1. Ba3NbCr2O9 in P-3m1, neutral Nb-on-Cr antisite, 30-atom cell: r2SCAN average outward relaxation of the first-neighbor shell around the defect -0.003 Å, largest atomic shift in the host crystal 0.123 Å
2. Al3Cu2NiHf2Sc in No. 38, Va_Sc^{0} center, vs. pure elements, 36 atoms/cell: PBEsol E_form 3.76 eV
3. Na4LiI5 in R-3m, neutral I vacancy (site 1 of 3), 30-atom cell, from the pure elements: MACE-MPA-0 (machine-learned potential) E_form 2.76 eV
4. Ti3Ge in No. 63, (010) surface plane, 9.1 Å slab: LDA average DOS within approximately ±0.2 eV of the Fermi level 1.145 states/eV per atom
5. Ir12VSc3 in No. 229: PBEsol average volume per atom 14.5 Å3/atom
6. Ga3CoTi2 in No. 194, (10-10) surface plane, 13.0 Å slab: r2SCAN+rVV10 average DOS within approximately ±0.2 eV of the Fermi level 0.512 states/eV per atom, spin polarization near the Fermi level 8.22 %, largest on-site spin moment 1.065 μB
7. CdMgZn4Te6 in Cm: PBEsol ΔH_f -0.45 eV per atom
8. AlCuNiIr, slab cut parallel to the (110) plane, ~8 Å thick, outermost Al replaced by Co: HSE06 (remark: doubtful) vacuum work function 4.60 eV
9. BaHOCl in Pnma, (010) surface, 11.9 Å film: HSE06 E_vac − E_CBM 0.94 eV
10. AlIn2As3 in No. 186, Zn_In center (site 1 of 2), 1 in every 16 substituted: r2SCAN+D3(BJ) energy of substitution 0.63 eV
11. ordered Ba0.5Sr0.5Al2 in No. 216: r2SCAN+SOC average DOS within approximately ±0.4 eV of the Fermi level 0.473 states/eV per atom
12. NbTiPb2O6 in No. 123, Sb_Pb center, 1 in every 8 substituted: PET-OMat-S (machine-learned potential) energy of substitution 1.57 eV
13. ReNb17N18 in No. 160: r2SCAN average DOS within approximately ±0.4 eV of the Fermi level 0.156 states/eV per atom
14. ordered Ca4Mg0.5Zn2.5 in No. 38: r2SCAN ΔH_f -0.12 eV per atom
15. SnCu2MgSe4 in No. 31, (010) surface plane, 14.0 Å slab: HISS+SOC (remark: doubtful: the k-points may have missed a band edge, or a crossing of bands) calculated lowest direct bandgap 0.173 eV
16. W2CaSrO8 in No. 3: PBEsol calculated band-gap energy 3.28 eV
17. Ir4LaB4 in No. 86, H_i^{0} center, vs. pure elements, 36 atoms/cell: PBEsol E_form 0.60 eV
18. AlGaCu2O4 in No. 51, Va_Ga^{0} center, vs. pure elements, 32 atoms/cell: HSE06 (remark: doubtful: it includes the strain energy of another functional's geometry) E_form 8.23 eV
19. TaNi14Zn in P4/mmm, neutral Ta-on-Ni antisite (site 2 of 5), 32-atom cell: r2SCAN average DOS within approximately ±0.4 eV of the Fermi level 0.837 states/eV per atom, spin polarization near the Fermi level -61.99 %, largest on-site spin moment 0.980 μB
20. GaIn3P2As2 in No. 160: HSE06 calculated largest energy gap near the Fermi level 0.675 eV, calculated occupied-unoccupied gap 0.675 eV
21. HgP2 in No. 8, As_P center (site 2 of 2), 1 in every 24 substituted: HSE06+D3(BJ) energy of substitution 0.12 eV
22. Ga2In5P4As3 in No. 8, Va_In^{0} center (site 2 of 5), vs. pure elements, 42 atoms/cell: LDA (remark: doubtful: it includes the strain energy of another functional's geometry) E_form 3.68 eV
23. Mg2La2Sb2N in I4/mmm: PBEsol average volume per atom 23.4 Å3/atom
24. Al2ZnBa in No. 166: PET-MAD-S 1.6 (machine-learned potential) ΔH_f -0.25 eV per atom